hexagonal Ni3SiBi2 [P63/mmc, no. 194] by r2SCAN meta-GGA -> volume 18.2 Å³/atom
orthorhombic YThGe2 [Amm2, no. 38] by r2SCAN meta-GGA -> volume 24.6 Å³/atom